{"compound": "Sr2BaSb2", "space_group": "P-3m1, trigonal", "system": "at a temperature of 600 K", "method": "r2SCAN+rVV10", "Λ_median of heat-carrying phonons [nm]": 11, "κ-weighted median phonon speed [km s⁻¹]": 2.0, "median lifetime of heat-carrying phonons [ps]": 4.8}
{"compound": "monoclinic Ta6S", "system": "at a temperature of 300 K", "method": "DFT-r2SCAN", "Λ_median of heat-carrying phonons [nm]": 57, "κ-weighted median phonon speed [km s⁻¹]": 2.1, "median lifetime of heat-carrying phonons [ps]": 29}
{"compound": "MnO2", "space_group": "P42/m, tetragonal", "system": "at a temperature of 300 K", "method": "r2SCAN+U", "Λ_median of heat-carrying phonons [nm]": 93, "κ-weighted median phonon speed [km s⁻¹]": 4.0, "median lifetime of heat-carrying phonons [ps]": 21}
{"compound": "PdBaSe2", "space_group": "Cmcm, orthorhombic", "system": "at a temperature of 300 K", "method": "r2SCAN+rVV10", "Λ_median of heat-carrying phonons [nm]": 7.6, "κ-weighted median phonon speed [km s⁻¹]": 1.5, "median lifetime of heat-carrying phonons [ps]": 5.2}
{"compound": "Al2Zn3Te6", "space_group": "R3, rhombohedral", "system": "at a temperature of 600 K", "method": "r2SCAN+rVV10", "Λ_median of heat-carrying phonons [nm]": 61, "κ-weighted median phonon speed [km s⁻¹]": 1.8, "median lifetime of heat-carrying phonons [ps]": 30}
{"compound": "Zr2ON2", "space_group": "I4/mmm, tetragonal", "system": "at a temperature of 600 K", "method": "DFT-r2SCAN", "Λ_median of heat-carrying phonons [nm]": 44, "κ-weighted median phonon speed [km s⁻¹]": 4.1, "median lifetime of heat-carrying phonons [ps]": 9.5}
{"compound": "Ru2NiSr6O12", "space_group": "C2/m, monoclinic", "system": "at a temperature of 300 K", "method": "r2SCAN+U", "Λ_median of heat-carrying phonons [nm]": 32, "κ-weighted median phonon speed [km s⁻¹]": 3.2, "median lifetime of heat-carrying phonons [ps]": 9.0}
{"compound": "NiAs-type TiS", "system": "at a temperature of 300 K", "method": "DFT-r2SCAN", "Λ_median of heat-carrying phonons [nm]": 38, "κ-weighted median phonon speed [km s⁻¹]": 4.1, "median lifetime of heat-carrying phonons [ps]": 9.0}